Calculated properties

Q: What does PET-OMat-S (machine-learned potential) give for tetragonal LaScZn₂ [P4/mmm]?
A: The formation energy from the elements is -0.32 eV atom⁻¹.